Formula	Symmetry	System	Theory	Remark	Result
YLaH6O6	#174	(0001)-plane biaxial strain: +2.4%	r²SCAN	-	reciprocal of the direction-averaged inverse hole effective mass 1.104 m₀; energy relative to the unstrained structure 3.002 meV/atom; average in-plane stress (tensile positive) 2.465 GPa
HfMoTe4	P-6m2	-	PBEsol	-	calculated VBM–CBM gap 0.00 eV
BiTaI	#156	-	PET-MAD-S 1.6 (machine-learned potential)	doubtful: it includes the strain energy of another functional's geometry	ΔEf 0.11 eV per atom
SnGeSe2	#26	uniaxial strain ε = +2% along [100]	LDA	doubtful	average electron effective mass 0.21 m₀
MnCuTe2	#166	-	SevenNet-0 (machine-learned potential)	-	Voigt–Reuss–Hill shear modulus 24.56 GPa; E_Hill 65.14 GPa; second-order elastic constant C11 93.53 GPa; second-order elastic constant C12 43.74 GPa; second-order elastic constant C13 50.00 GPa; second-order elastic constant C33 87.33 GPa
SnSi2Ge3	#9	ε_biax = +1.5% in the (001) plane, all other strains zero	HSE06@PBE	-	calculated VBM–CBM gap 0.76 eV
Mg2TiSiO6	R3	-	MACE-MPA-0 (machine-learned potential)	without LO-TO splitting	highest optical phonon frequency at Γ 718 cm-1
AlAgCo2	#187	-	MACE-MPA-0 (machine-learned potential)	-	bulk modulus B0 138 GPa
LiInTe2	R3m	-	r²SCAN	-	lowest optical phonon frequency at Γ (imaginary shown as negative) 32.25 cm-1
Co2Mn6CN	#123	-	PET-OMat-S (machine-learned potential)	-	ΔEf -0.08 eV per atom
TiNbMo2	Imm2	+1.6% uniaxial strain along [100]	SCAN	-	calculated VBM–CBM gap 0.00 eV
NbTaRb2O6	#225	-	rSCAN	-	average volume per atom 13.3 Å³/atom
Pb2Ru3Se2	#166	-	PBEsol	-	density of states N(E) averaged over approximately EF ± 0.2 eV 0.984 states/eV per atom; spin polarization around the Fermi energy -26.34 %; largest on-site spin moment 0.338 Bohr magnetons
ruthenarsenite (ruthenium arsenide)	-	uniaxial [001] strain of -3%, laterally clamped	LDA	-	density of states N(E) averaged over approximately EF ± 0.2 eV 0.741 states/eV per atom
WHfN2	#187	uniaxial strain ε = -3% along [1-100]	PET-OMat-S (machine-learned potential)	-	energy relative to the unstrained structure 6.840 meV/atom; uniaxial stress σ (positive in tension) -6.320 GPa
AgHf2	#65	-	MS2	-	calculated VBM–CBM gap 0.00 eV